Simulation summary

the gas-phase ligand exchange GeH3Cl + BH3 → GeH4 + BH2Cl; ωB97X-D3(BJ); Ge-H distance (new bond in the first product): 1.53 Å; Ge-H Mayer bond order (new bond in the first product): 0.96; Hirshfeld charge on the Ge in the first product: 0.24 e
the transition state of the gas-phase protolysis GeH4 + CH3C(O)OH → GeH3OC(CH3)(O) + H2, singlet path; ωB97X-D3(BJ); Ge-H distance (breaking bond): 1.83 Å; Ge-H Mayer bond order (breaking bond): 0.42; H-O distance (breaking bond): 1.29 Å; H-O Mayer bond order (breaking bond): 0.35; Ge-O distance (forming bond): 2.04 Å; Ge-O Mayer bond order (forming bond): 0.53